monoclinic HfO2 (P21/c), La on Hf's site next to interstitial Li, charge +2, spin 1, about C1 symmetry, nucleus: O with 1 Li at 2.03 Å, 2 Hf at 2.08 to 2.30 Å, 1 O at 2.22 Å and 1 La at 2.38 Å, with the most spin by HSE06 -> site-projected net spin of p character (PAW sphere) 0.447 electrons